First-principles data

Crystal & Symmetry & System & Method & Remark & Surface energy [J/m²] \\
\hline
(0001)-oriented Ta$_{2}$C surface & R$\bar{3}$m, rhombohedral & - & r²SCAN+D4 & - & 2.67 \\
(1 0 0)-oriented Ta$_{8}$CN$_{7}$ surface & Fm$\bar{3}$m, cubic & - & DFT-r2SCAN & - & 1.22 \\
(1 1 1)-oriented CsRu(CN)$_{3}$ surface & P4bm, tetragonal & - & r²SCAN+rVV10 & may be polar & 0.99 \\
Cu2ZnSnSeS3 & P1 & (100) surface & DFT-r2SCAN & - & 0.48 \\
TbFe6Ge4 & R-3m & (02-21) surface & DFT-r2SCAN & - & 1.37 \\
(1 0 1)-oriented ordered ZnSn$_{0.5}$Si$_{0.5}$As$_{2}$ surface & I$\bar{4}$, tetragonal & - & DFT-r2SCAN & - & 0.73 \\
LiPtSbS3 & P212121 & (031) surface & r²SCAN+rVV10 & - & 0.54 \\
(1 0 0)-oriented Zn$_{2}$Si$_{5}$O$_{12}$ surface & P2$_{1}$, monoclinic & - & DFT-r2SCAN & - & 0.92 \\
(0 2 1)-oriented Ge$_{3}$Te$_{5}$S surface & Cc, monoclinic & - & DFT-r2SCAN & - & 0.20 \\
Li10Au3Zn4GaAl2As10 & C2 & (101) surface & DFT-r2SCAN & - & 0.53 \\
(10$\bar{1}$1)-oriented ordered Hf$_{1.5}$Zr$_{0.5}$NbAl surface & P$\bar{6}$m2, hexagonal & - & DFT-r2SCAN & - & 1.80 \\
(2 0 $\bar{1}$)-oriented Bi$_{2}$MnTiO$_{6}$ surface & P1, triclinic & - & r²SCAN+U & - & 0.67 \\
(0 1 0)-oriented Ga$_{4}$Al$_{2}$P$_{4}$S$_{3}$ surface & Pmn2$_{1}$, orthorhombic & - & DFT-r2SCAN & - & 0.75 \\
(01$\bar{1}$8)-oriented Ti$_{2}$V$_{5}$C$_{4}$N$_{3}$ surface & R$\bar{3}$m, rhombohedral & - & DFT-r2SCAN & - & 2.26 \\
(1 1 0)-oriented CuZn$_{2}$GaS$_{4}$ surface & I$\bar{4}$2m, tetragonal & - & DFT-r2SCAN & - & 0.56 \\
Rb2Na2Sn2Sb2BrCl & R3m & (10-17) surface & DFT-r2SCAN & may be polar & 0.35 \\
Hf6ON2 & P-31m & (21-31) surface & DFT-r2SCAN & - & 2.02 \\
(0 0 1)-oriented brownmillerite-type Sr$_{2}$Fe$_{2}$O$_{5}$ surface & Ima2, orthorhombic & - & DFT-r2SCAN & may be polar & 1.21 \\
(1 1 0)-oriented Au$_{2}$S surface & Pn$\bar{3}$m, cubic & - & DFT-r2SCAN & - & 0.47 \\
(30$\bar{3}$2)-oriented Pt$_{2}$TiO$_{6}$ surface & P321, trigonal & - & r²SCAN+U & - & 1.69 \\
(3 1 2)-oriented TaMo$_{8}$Fe surface & P4/m, tetragonal & - & DFT-r2SCAN & - & 3.09 \\
(1 0 2)-oriented Zn$_{2}$AuInTe$_{4}$ surface & I$\bar{4}$2m, tetragonal & - & DFT-r2SCAN & - & 0.26 \\
SrNi2Ge & P63/mmc & (0001) surface, another cut, no spin & DFT-PBEsol & - & 1.04 \\
Bi12SnO20 & I23 & (211) surface & DFT-r2SCAN & - & 0.55 \\